DFT results

a-(Al2O3)0.389(ZrO2)0.542(TiO2)0.069 by r²SCAN+rVV10 (remark: a learned potential made the glass) → dens. 4.244 g/cm^3, Young's modulus (Y) 135 GPa, average cation coordination number 5.38, avg. bond length 1.967 Å, formation energy relative to the pure elements -3.39 eV per atom
a-Si0.59Al0.41O0.701N0.729 by r²SCAN with HSE06's shift (remark: a learned potential made the glass) → calculated optical gap E_opt from Tauc extrapolation 5.16 eV, optical constant n at 633 nm 1.808
a-(SnO2)0.611(GeO2)0.278(In2O3)0.111 by r²SCAN+rVV10 (remark: a learned potential made the glass) → dens. 6.126 g/cm^3, Young's modulus (Y) 111 GPa, average cation coordination number 5.45, avg. bond length 2.030 Å, formation energy relative to the pure elements -1.74 eV per atom
a-Si0.68Mg0.22B0.1O1.153N0.384 by r²SCAN with HSE06's shift (remark: a learned potential made the glass) → calculated optical gap E_opt from Tauc extrapolation 5.57 eV, optical constant n at 633 nm 1.633
a-(Al2O3)0.307(MgO)0.431(SiO2)0.261 by r2SCAN (remark: a learned potential made the glass) → energy of formation (E_form) -3.021 eV per atom
a-Si0.87Al0.13O1.336N0.399 by a learned potential → dens. 2.493 g/cm^3, number density 74.79 atoms/nm³, average cation coordination number 4.007
a-Al0.38Si0.31B0.16Mg0.15O0.962N0.412 by r2SCAN (remark: a learned potential made the glass) → static relative permittivity εr 7.53
a-Co60B23P17 (at.%) by r2SCAN (remark: a learned potential made the glass) → dens. 7.430 g/cm^3, average coordination number 11.0, avg. bond length 2.339 Å, formation energy relative to the pure elements -0.133 eV per atom
a-(TiO2)0.8(SrO)0.13(ZrO2)0.07 by r²SCAN+rVV10 (remark: a learned potential made the glass) → dens. 4.150 g/cm^3, Young's modulus (Y) 107 GPa, average cation coordination number 6.01, avg. bond length 2.082 Å, formation energy relative to the pure elements -3.37 eV per atom
amorphous Si70Al30 oxynitride with 63% N by r2SCAN (remark: a learned potential made the glass) → static relative permittivity εr 8.46
a-(Ta2O5)0.398(ZrO2)0.438(Bi2O3)0.164 by r²SCAN+rVV10 (remark: a learned potential made the glass) → dens. 7.398 g/cm^3, Young's modulus (Y) 88.4 GPa, average cation coordination number 5.93, avg. bond length 2.096 Å, formation energy relative to the pure elements -2.93 eV per atom
a-(SiO2)0.67(BaO)0.33 by r²SCAN+rVV10 (remark: a learned potential made the glass) → dens. 3.705 g/cm^3, Young's modulus (Y) 58.8 GPa, average cation coordination number 5.25, avg. bond length 2.212 Å, formation energy relative to the pure elements -3.13 eV per atom